Calculated properties

formula  space group  system  functional  remark  result
orthorhombic C<sub>2</sub>H<sub>2</sub>N<sub>2</sub>Se  Pnma, No. 62  -  r²SCAN+D3(BJ)  -  mean atomic volume 15.2 Å³/atom
triclinic FeTeCl<sub>7</sub>  P1, No. 1  at a pressure of 2 GPa  r²SCAN0  -  calculated energy gap 4.01 eV
ZrSn3S7Se  R3m  -  r2SCAN  -  heat of formation -0.76 eV per atom
MnPdTe  R3m  -  PBEsol  -  mean atomic volume 20.0 Å³/atom
tetragonal AgAsF<sub>4</sub>  P4/mmm, No. 123  -  r2SCAN  -  conduction-band effective mass 0.50 m0
La4SnPTe2  P2/m  -  MACE-MPA-0 (machine-learned potential)  -  compression modulus 53 GPa
cubic ZnPtVLi  F-43m, No. 216  -  PBEsol  doubtful: the gap is so narrow that the bands may be crossed or inverted  calculated smallest valence-to-conduction band gap at the same k-point 0.468 eV
tetragonal MnCuSr<sub>2</sub>O<sub>3</sub>Se  P4/nmm, No. 129  -  SOGGA  -  mean atomic volume 14.8 Å³/atom